Simulation summary

Compound; Space group; Method; Result
NaLi₂InBr₆; #146; r2SCAN+rVV10; "unsigned quadrupole coupling constant (QCC) of In 0.768 MHz; highest zero-field quadrupole resonance frequency of the In nuclei 0.128 MHz"
RbLiThS₃; #63; r2SCAN+rVV10; "unsigned quadrupole coupling constant (QCC) of Li 0.056 MHz; highest zero-field quadrupole resonance frequency of the Li nuclei 0.031 MHz; zz component of the Th electric-field-gradient tensor in its principal axis system 18.3 ×10²¹ V/m²; Th quadrupolar asymmetry parameter η_Q 0.97; unsigned quadrupole coupling constant (QCC) of Th 1379 MHz; highest zero-field quadrupole resonance frequency of the Th nuclei 367 MHz"